Computed values

| Crystal | System | Functional | Remark | Result |
|---|---|---|---|---|
| clean (0001) surface of ruthenium | reaction [CH3O3S]* + HfCl4 → Cl* + [CH3O3S]HfCl3* at a full inhibitor layer of methanesulfonic acid (bound by MeSO3H → CH3SO3* + ½ H2; 5.7 per nm²), less one molecule per cell,, 1.57 nm² cell | optB88-vdW//r2SCAN+rVV10 | not checked against measurements; the top may be a constrained point on the way into the layer | ETS − E(separated reactants) -0.55 eV |
| clean (110) surface of tungsten | reaction Hf(OiPr)4 → C12H27HfO4* + H* (by C-H scission; Hf(OiPr)4 = tetraisopropoxohafnium) at a full inhibitor layer of bis(dimethylamino)dimethylsilane (bound by SiMe2(NMe2)2 → SiC4H12N* + C2H6N*; 1.3 per nm²), 1.48 nm² cell | r2SCAN+rVV10 | not checked against measurements; an unconfirmed saddle; the inhibitors move aside, over an unknown barrier | ETS − E(separated reactants) 0.45 eV; transition-state energy relative to the adsorbed state 1.42 eV; ΔETS, inhibited minus uninhibited surface, each at its best site 3.80 eV |
| a-SiO2 with a surface OH coverage of 4.1 per nm² | reaction O-H* + HfCp2Cl2 → O-Hf(C5H5)2Cl* + HCl (HfCp2Cl2 = dichlorobis(cyclopentadienyl)hafnium) at a full inhibitor layer of (dimethylamino)trimethylsilane (bound by SiMe3(NMe2) + H* → SiC3H9* + C2H7N; 2.8 per nm²), less one molecule per cell,, 1.45 nm² cell | optB88-vdW//r2SCAN+rVV10 | not checked against measurements; one patch of a glass that a learned potential made; the slab has a lower form | ETS − E(separated reactants) 0.42 eV; transition-state energy relative to the adsorbed state 1.54 eV; ΔETS, inhibited minus uninhibited surface, each at its best site 0.96 eV; energy change of reaction from isolated reactants to adsorbed products 0.33 eV; reaction energy from the separated reactants to the separated products 0.74 eV |
| a-Al2O3 with a surface OH coverage of 7.2 per nm² | reaction O-H* + MoO2Cl2 → O-MoO2Cl* + HCl at a full inhibitor layer of hexamethyldisilazane (bound by SiMe3(NHSiMe3) + H* → SiC3H9* + SiC3H11N; 2.7 per nm²), less one molecule per cell,, 1.11 nm² cell | optB88-vdW//r2SCAN+rVV10 | not checked against measurements; one patch of a glass that a learned potential made; the slab has a lower form | ETS − E(separated reactants) -0.07 eV; transition-state energy relative to the adsorbed state 1.13 eV; energy change of reaction from isolated reactants to adsorbed products -0.72 eV; reaction energy from the separated reactants to the separated products -0.29 eV |
| hydroxylated (-111) surface of monoclinic ZrO2, with 4.5 bridging OH groups per nm² | reaction O-H* + HfCp(OMe)3 → O-Hf(OMe)3* + CpH (HfCp(OMe)3 = (cyclopentadienyl)trimethoxohafnium), 1.33 nm² cell | rev-vdW-DF2//r2SCAN+rVV10 | r2SCAN+rVV10 missed its lab check on barriers | ETS − E(separated reactants) -2.24 eV |
| clean (110) surface of molybdenum | reaction Mo(cht)(CO)3 → Mo(cht)(CO)2* + CO* (Mo(cht)(CO)3 = tricarbonyl(cycloheptatriene)molybdenum), 1.12 nm² cell | rev-vdW-DF2//r2SCAN+rVV10 | r2SCAN+rVV10 missed its lab check on barriers; a higher saddle may lie on the way | ETS − E(separated reactants) -4.94 eV |
| amorphous Si3N4, surface groups: 4.3 NH2/nm² + 4.3 NH/nm² | reaction [C2H3O2]* + Mo(NMe2)4 → NMe2* + [C2H3O2]Mo(NMe2)3 (Mo(NMe2)4 = tetrakis(dimethylamido)molybdenum) at a full inhibitor layer of acetic acid (bound by AcOH + NH2* → C2H3O2* + NH3; 4.3 per nm²), 1.16 nm² cell | HSE06-D3(BJ)//r2SCAN+rVV10 | not checked against measurements; its edge-sharing tetrahedra may be unusually reactive; one patch of a glass that a learned potential made; the slab has a lower form | ETS − E(separated reactants) 2.51 eV; transition-state energy relative to the adsorbed state 3.25 eV; energy change of reaction from isolated reactants to adsorbed products -0.30 eV; reaction energy from the separated reactants to the separated products 0.46 eV |
| HfAl2O5 in non-crystalline form | reaction Hf-O + H2O → Hf-OH + H-O of one molecule with one Hf-O bond, at one 2.07 Å bond picked for a low transition state, with the attacked Hf bonded to 7 O, and the leaving O to 2 Al and 1 Hf at angles of 103° and 104° to the bond | rev-vdW-DF2 on r2SCAN+rVV10 geometries | barely checked against measurements; a learned potential made the glass; other bonds change too; probably about 0.2 eV too low, to judge by coupled cluster on molecules; the search is unsure in glasses with a metal; the attacked bond doesn't fully break; includes a lasting rearrangement of the glass | energy of the activated complex relative to the free gas and the bare glass 0.42 eV |
| bare TiN(100) | reaction Ru(C6H6)(chd) → Ru(chd)* + C6H6* (Ru(C6H6)(chd) = (benzene)(1,3-cyclohexadiene)ruthenium) at a full inhibitor layer of acetylacetone (enol) (bound by Hacac → C5H7O2* + ½ H2; 3.4 per nm²), 1.78 nm² cell | optB88-vdW//r2SCAN+rVV10 | not checked against measurements; a structure isn't fully relaxed; a surface atom is drawn up, over an unknown barrier; from a constrained structure, not a true saddle; its electronic state is in doubt | ETS − E(separated reactants) 5.28 eV; transition-state energy relative to the adsorbed state 6.04 eV; ΔETS, inhibited minus uninhibited surface, each at its best site 6.27 eV |
| amorphous HfO2 with 6.7 OH per nm² | reaction O-H* + Hf(NEtMe)4 → O-Hf(NEtMe)3* + HNEtMe (Hf(NEtMe)4 = tetrakis(ethylmethylamido)hafnium) at a full inhibitor layer of acetic acid (bound by AcOH + OH* → C2H3O2* + H2O; 6.7 per nm²), less one molecule per cell,, 1.19 nm² cell | HSE06-D3(BJ)//r2SCAN+rVV10 | not checked against measurements; a surface atom is drawn up, over an unknown barrier; from a constrained structure, not a true saddle; one patch of a glass that a learned potential made; the true top may be higher | ETS − E(separated reactants) 0.18 eV; ΔETS, inhibited minus uninhibited surface, each at its best site 2.37 eV |
| OSG (SiCOH) with two methyl groups per three Si atoms (modeled as Si27C18O45H54) | reaction Si-CH3 + CH3OH → Si-OCH3 + CH4 of one molecule with one Si-CH3 bond, lowest found in a search over such bonds | r2SCAN on r2SCAN+rVV10 geometries | barely checked against measurements; the glass is a bond-switching model; probably about 0.2 eV too low, to judge by coupled cluster on molecules | energy of the activated complex relative to the free gas and the bare glass 1.70 eV |
| amorphous SiOCN with 11 at.% H (Si40O40N18C10H14 model) | reaction Si-N + H2 → Si-H + H-N of one molecule with one Si-N bond, at one 1.71 Å bond picked as typical, with the attacked Si bonded to 1 O and 3 N, and the leaving N to 3 Si at angles of 117° and 135° to the bond | PBE0-D3(BJ) on r2SCAN+rVV10 geometries | barely checked against measurements; the glass is a bond-switching model; probably about 0.2 eV too low, to judge by coupled cluster on molecules; the attacked bond doesn't fully break; a higher saddle may lie on the way | energy of the activated complex relative to the free gas and the bare glass 2.62 eV; activation energy relative to the molecule's lowest-energy state next to the bond 1.23 eV |